First-principles data

r2SCAN, Reuss's bound at 300 K run on PKU-5 (Al4B6O15) finished: bulk modulus (Reuss bound) at 300 K calculated with r²SCAN = 100.4 GPa
G0W0 with spin-orbit coupling run on orthorhombic Cl2 I1 K1 in Pnma finished: calculated Eg = 4.39 eV
r2SCAN+DMFT at 600 K with a fixed double counting, paramagnetic, from the conductivity under 0.5 eV run on tetragonal Ba1 Fe2 Ge2 in I4/mmm, double counting: fixed, bands: r2scan, kelvin: 600, wavelength: 5000 finished: effective plasma frequency ωp from the DMFT optical spectral weight below 0.5 eV = 2.64 eV
r²SCAN run on tetragonal Ga1 In1 Mg3 Sb8 Sn3 in P-4 finished: E_form = -0.21 eV atom⁻¹
r²SCAN run on CaLu3AlSiO9 in P21/c finished: atomic volume = 13.0 Å3/atom
r2SCAN+rVV10 run on orthorhombic As1 Er3 S1 Se1 in Imm2 finished: atomic volume = 22.0 Å3/atom
HSE06 run on hexagonal O9 Si4 Sr1 in P-6c2 finished: magnetic moment = 0.00 Bohr magnetons per atom
r2SCAN+rVV10 run on Tl4Ca3O9 in C2/m finished: compression modulus = 128 GPa
r²SCAN run on Sr3LaO4 in I4/mmm finished: atomic volume = 17.1 Å3/atom
r²SCAN run on tetragonal Mo1 O4 Pb2 in P-4 finished: E_form = -1.60 eV atom⁻¹
r²SCAN run on rhombohedral Co3 Hf1 in R-3m finished: magnetic moment = 0.91 Bohr magnetons per atom; vs experiment: Co3 Hf1 (C15, Fd-3m): saturation moment per atom = 0.09 μB
r²SCAN run on monoclinic Al1 Cr2 Nb3 O12 in P2/c finished: compression modulus = 218 GPa
Boltzmann transport with scattering in proportion to the density of states (r2SCAN's bands fitted to HSE06's, with spin-orbit coupling) run on rhombohedral ordered ScSe0.5S0.5 in R3m finished: thermopower of the undoped material at 300 K with DOS-proportional scattering = -7 μV K⁻¹, thermopower at 300 K for electron doping of 10²⁰ cm⁻³ in the DOS scattering model = -4 μV K⁻¹, Seebeck coefficient at 300 K and a hole concentration of 10²⁰ cm⁻³ (scattering rate proportional to the DOS) = -10 μV K⁻¹
r2SCAN+rVV10, harmonic run on triclinic ordered OsTe0.75Se1.25 in P1 finished: lowest cell-doubling phonon frequency (r2SCAN, negative if imaginary) = 71 cm^-1, highest Γ-point phonon frequency without LO-TO splitting (r2SCAN) = 251 cm^-1, minimum optical phonon frequency at q = 0 (r2SCAN, imaginary given as negative) = 110 cm^-1, average phonon frequency (r2SCAN) = 183 cm^-1, r2SCAN ZPE = 34.0 meV atom⁻¹, upper-to-lower edge frequency ratio of the lowest phonon band gap (r2SCAN, 1 if no gap) = 1
HSE06 run on cubic Ca1 Ga2 O4 in Fd-3m finished: calculated smallest direct band-gap energy Eg,dir = 4.58 eV, calculated fundamental gap including spin–orbit effects = 4.53 eV
r2SCAN+rVV10 run on monoclinic B1 H1 N1 in P21/c finished: atomic volume = 8.8 Å3/atom
r2SCAN+rVV10 run on rhombohedral Ge1 Hf4 Se9 in R-3m finished: calculated Eg = 0.67 eV
r²SCAN run on Na4Pt2O in I4/mmm finished: E_form = -0.64 eV atom⁻¹
HSE06 run on cubic Ba1 H6 In1 K1 in F-43m finished: magnetic moment = 0.00 Bohr magnetons per atom
r2SCAN+rVV10 run on trigonal Al1 Ge2 Te1 in P-3m1 finished: magnetic moment = 0.00 Bohr magnetons per atom
HSE06 run on trigonal Cd3 In2 Se6 in P-3m1 finished: calculated Eg = 0.00 eV
r²SCAN run on tetragonal Hf1 Lu1 Pt2 Sn2 in I-42d finished: magnetic moment = 0.00 Bohr magnetons per atom
HSE06 run on orthorhombic Cd1 Cs2 Hg1 Mg1 Te4 in I222 finished: calculated smallest direct band-gap energy Eg,dir = 2.35 eV, calculated fundamental gap including spin–orbit effects = 2.12 eV
r2SCAN, Reuss's bound at 300 K run on ZrSn2O6 in Cmmm finished: bulk modulus (Reuss bound) at 300 K calculated with r²SCAN = 198.1 GPa